Calculated properties

At the r2SCAN level, triclinic KC₃O₅N₄H (P1̄) shows a r2SCAN-calculated gap in the absence of spin-orbit effects of 2.97 eV.

At the r2SCAN level, In3Ga5O12 (Ia-3d) shows a r2SCAN-calculated gap in the absence of spin-orbit effects of 2.40 eV.

At the r2SCAN level, monoclinic KLiYF₅ (P2₁/c) shows a r2SCAN-calculated gap in the absence of spin-orbit effects of 8.07 eV.

At the r2SCAN level, MgZnTi2O6 (R3) shows a r2SCAN-calculated gap in the absence of spin-orbit effects of 3.69 eV.

At the r2SCAN level, rhombohedral HfS₂ (R3̄m) shows a r2SCAN-calculated gap in the absence of spin-orbit effects of 1.28 eV. Measurements on HfS2 (P-3m1) find a band gap of 2.0 eV (indirect).

According to r2SCAN, orthorhombic ZrP₂S₆ (Fdd2) has a r2SCAN-calculated gap in the absence of spin-orbit effects of 2.36 eV.

At the r2SCAN level, orthorhombic Fr₂NiPo₂ (Immm) shows a r2SCAN-calculated gap in the absence of spin-orbit effects of 0.47 eV.

According to r2SCAN, trigonal RbTlRuBr₆ (P312) has a r2SCAN-calculated gap in the absence of spin-orbit effects of 0.69 eV.